Computed values

Crystal; Case; Theory; Remark; Result
gas-phase reaction BiH2(NHMe) → BiH3 + HN=CH2; -; ωB97M-V//PBE0-D3(BJ); not checked against measurements; "Δ‡H at 298 K (one step) 283.4 kJ mol⁻¹; activation Gibbs energy ΔG‡ at 298 K and 1 bar for a single step 285 kJ mol⁻¹; activation Gibbs energy ΔG‡ at 500 K and 1 bar for a single step 286 kJ mol⁻¹; activation Gibbs energy ΔG‡ at 700 K and 1 bar for a single step 286 kJ mol⁻¹"
amorphous In-Ga-Zn oxide (In:Ga:Zn = 2:3:1); "Ga atom (neighbours O at 1.78, 1.80, 1.91 and 1.93 Å; nearest metal Ga at 2.95 Å; 4.72 Å from the defect) at an O vacancy (charge +1; the missing O was bonded to 1 In and 2 Ga; nearest metals Ga at 1.7 Å, In at 2.1 Å, Ga at 2.6 Å, Ga at 2.6 Å and Ga at 3.4 Å)"; HSE06 on r2SCAN geometries; "a learned potential made the glass; this form is never the stable one in HSE06"; "s-orbital spin population in the atom's PAW sphere 0.004 electrons; p-orbital spin population in the atom's PAW sphere 0.004 electrons; d-projected spin population within the atomic PAW sphere 0.001 electrons"